Calculated properties

With r²SCAN on HSE06 geometries, we obtain for O on C's site next to Ti on Si's site in 4H-SiC in P63mc (4H polytype, charge -1, spin 1/2, on the hexagonal site of C and the quasi-cubic site of Si, about Cs symmetry, nucleus: Si with 4 C at 1.84 to 1.89 Å, 3.32 Å from the atom with the most spin, mean of 2 alike) (remark: the isotropic part lacks core polarization) an isotropic ²⁹Si hyperfine parameter A_iso of -22.8 MHz and a ²⁹Si anisotropic hyperfine parameter b (with A∥ = a + 2b) of -1.53 MHz.
Calculations on the Zn-Ni pair (Zn_Si–Niᵢ) in c-Si (charge -1, spin 1/2, about Cs symmetry, nucleus: Si with 1 Ni at 2.30 Å and 4 Si at 2.35 to 2.45 Å, 2.3 Å from the atom with the most spin) with r²SCAN on HSE06 geometries (remark: the isotropic part lacks core polarization) yield an isotropic ²⁹Si hyperfine parameter A_iso of -14.7 MHz and a ²⁹Si anisotropic hyperfine parameter b (with A∥ = a + 2b) of -8.75 MHz.